Computed values

Within rev-vdW-DF2//r²SCAN+rVV10, the reaction Zn(py)* + pyridine(g) → Zn(py)2* (py = pyridine) at a top Zn atom (originally bonded to 4 Cl) on ZnCl2(100) (δ polymorph) (1.82 nm² surface cell) (remark: not checked against measurements) is found to have a reaction energy of the ligand's uptake of -0.79 eV.

Within HSE06-D3(BJ)//r²SCAN+rVV10, the reaction Hf(dmae)* + F* + Hdmae(g) → Hf(dmae)2* + HF(g) (dmae = 2-dimethylaminoethoxide) at a top Hf atom (originally bonded to 6 F) on HfF4(100) facet (1.52 nm² surface cell) (remark: not checked against measurements; a state may be metastable) is found to have a reaction energy of the ligand's uptake of 0.15 eV.

The reaction Co* + NMe3(g) → Co(NMe3)* at the added Co atom (originally bonded to 4 Cl) on CoCl2(10-14) slab with one more CoCl2 unit (1.49 nm² surface cell) was studied in HSE06-D3(BJ)//r²SCAN+rVV10 (remark: not checked against measurements), where its reaction energy of the ligand's uptake equals -2.01 eV.

Within HSE06-D3(BJ)//r²SCAN+rVV10, the reaction Mg(OCH3)* + F* + CH3OH(g) → Mg(OCH3)2* + HF(g) at a top Mg atom (originally bonded to 5 F) on MgF2(110) facet (1.58 nm² surface cell) (remark: not checked against measurements; a state may be metastable) is found to have a reaction energy of the ligand's uptake of 0.64 eV.

The reaction Zr(tfac)* + F* + Htfac(g) → Zr(tfac)2* + HF(g) (tfac = trifluoroacetylacetonate) at a top Zr atom (originally bonded to 6 F; already out on the surface, 6.4 Å from its lattice site) on fluorinated monoclinic ZrO2(-111), with 18.0 F per nm² (in a rebuilt form of the surface, 1.33 nm² cell) was studied in rev-vdW-DF2//r²SCAN+rVV10 (remark: not checked against measurements; crowded by its periodic images; the surface has many rebuilt forms, and lower ones may exist; the surface is metastable, as it has a lower form), where its reaction energy of the ligand's uptake equals -0.41 eV.

Within r²SCAN+rVV10, the reaction Al(acnac)2* + F* + Hacnac(g) → Al(acnac)3* + HF(g) (acnac = 4-iminopent-2-en-2-olate) at a top Al atom (originally bonded to 6 F) on 6-fold site of α-AlF3(01-12) (1.92 nm² surface cell) (remark: not checked against measurements; a state may be metastable; crowded by its periodic images) is found to have a reaction energy of the ligand's uptake of 2.02 eV.

Within r²SCAN+rVV10, the reaction Zr* + CO(g) → Zr(CO)* at the added Zr atom (originally bonded to 6 F) on (100) surface of β-ZrF4 with one ZrF4 unit added (1.54 nm² surface cell) (remark: not checked against measurements) is found to have a reaction energy of the ligand's uptake of -0.52 eV.

Within RPBE//r²SCAN+rVV10, the reaction Sn(C2H5)2* + F* + Zn(C2H5)2(g) → Sn(C2H5)3* + ZnF(C2H5)(g) at a top Sn atom (originally bonded to 5 O and 1 F) on fluorinated rutile SnO2(110), with 9.3 F per nm² (1.29 nm² cell) (remark: not checked against measurements; a state may be metastable; sensitive to the slab's thickness) is found to have a reaction energy of the ligand's uptake of 0.33 eV.

The reaction Ga(Me2amd)* + F* + H(Me2amd)(g) → Ga(Me2amd)2* + HF(g) (Me2amd = N,N'-dimethylacetamidinate) at a top Ga atom (originally bonded to 5 F) on amorphous GaF3 (1.39 nm² surface cell) was studied in HSE06-D3(BJ)//r²SCAN+rVV10 (remark: not checked against measurements; one site of one small amorphous model), where its reaction energy of the ligand's uptake equals -0.32 eV.

The reaction Cr* + F* + SiCl4(g) → CrCl* + SiFCl3(g) at a top Cr atom (originally bonded to 5 F) on CrF3(01-12) at its fivefold site (1.27 nm² cell) was studied in rev-vdW-DF2//r²SCAN+rVV10 (remark: not checked against measurements; a state may be metastable; its electronic state is in doubt), where its reaction energy of the ligand's uptake equals -0.65 eV.

The reaction Sc* + F* + HNMe2(g) → Sc(NMe2)* + HF(g) at a top Sc atom (originally bonded to 6 F) on sixfold-coordinated site on ScF3(100) (1.62 nm² surface cell) was studied in ωB97M-V//r²SCAN+rVV10 (remark: not checked against measurements), where its reaction energy of the ligand's uptake equals 1.04 eV.

The reaction Fe* + CH3OH(g) → Fe(OCH3)* + H* (on O) at a top Fe atom (originally bonded to 5 O) on unmodified α-Fe2O3(01-12) surface (1.35 nm² surface cell) was studied in rev-vdW-DF2//r²SCAN+rVV10 (remark: not checked against measurements), where its reaction energy of the ligand's uptake equals -0.98 eV.

The reaction Ni* + Cl* + HBr(g) → NiBr* + HCl(g) at the added Ni atom (originally bonded to 4 Cl) on NiCl2(10-14) slab with one more NiCl2 unit (1.44 nm² surface cell) was studied in r²SCAN+rVV10 (remark: not checked against measurements), where its reaction energy of the ligand's uptake equals -0.19 eV.

Within RPBE//r²SCAN+rVV10, the reaction W* + CO(g) → W(CO)* at the added W atom (originally bonded to 4 W) on W(110) with an adatom (1.77 nm² surface cell) (remark: not checked against measurements; a state may be metastable) is found to have a reaction energy of the ligand's uptake of -1.57 eV.

Within rev-vdW-DF2//r²SCAN+rVV10, the reaction Sr* + F* + HCOOH(g) → Sr(HCOO)* + HF(g) at a top Sr atom (originally bonded to 7 F) on SrF2(111) facet (1.29 nm² surface cell) (remark: not checked against measurements) is found to have a reaction energy of the ligand's uptake of 0.22 eV.

Within HSE06-D3(BJ)//r²SCAN+rVV10, the reaction Al(NH2)* + F* + NH3(g) → Al(NH2)2* + HF(g) at a top Al atom (originally bonded to 3 O and 3 F) on surface-fluorinated α-Al2O3(0001), 15.3 F nm⁻² (1.37 nm² surface cell) (remark: not checked against measurements; a state may be metastable) is found to have a reaction energy of the ligand's uptake of 0.79 eV.